GeSSe, 2D sheet, under an in-plane biaxial strain of -1.5%
functional: DFT-HSE06
theoretical band gap Eg: 0.69 eV

In4AlP2As3 (No. 160)
functional: r2SCAN+D3(BJ)
theoretical band gap Eg: 0.76 eV